Zn₂Au₂Ba₃ in Immm
functional: DFT (r2SCAN)
principal EFG component Vzz at the Zn site: 5.07 ×10²¹ V/m²
asymmetry parameter of the electric field gradient at Zn: 0.48
modulus of the zinc nuclear quadrupole coupling e²Qq/h: 15.0 MHz
highest zero-field quadrupole resonance frequency of the Zn nuclei: 4.31 MHz